DFT-LDA run on WTi3O8 (tungsten titanium oxide) in #12 (remark: doubtful) finished: volume = 10.4 A^3/atom
GGA-PBE run on LaLuAl2O6 (lanthanum lutetium aluminum oxide) in #121, (100) biaxial strain, ε = +2.4% finished: calculated minimum direct energy gap = 3.570 eV
rSCAN run on MnP-type NiSi finished: calculated Eg = 0.00 eV; vs observed: band gap = 0 eV (metallic, no gap)
GGA-PBE run on MnN (manganese nitride) in #225 (remark: not the ground state) finished: magnetization M = 1.44 μ_B/atom